crystal	case	method	remark	thermodynamic transition level ε(+2/+1) relative to the valence band maximum of amorphous HfO2 [eV]
O-deficient site (V_O) with added Cl close to the a-HfO2/a-SiO2 interface	at a depth of 2.7 Å in amorphous HfO2 from interface 1	TASK	one site in one model; one charge is only metastable; the glass itself may hold the carrier; the same calculation in HSE06 missed its lab check	-0.22